tetragonal Ru-Pt-Cd compound RuPt$_{2}$Cd (No. 123) / r2SCAN meta-GGA / basal-plane ρλ: 7.117 10⁻¹⁶ Ω m² / ρ$_{0λ}$ along c: 27.92 10⁻¹⁶ Ω m²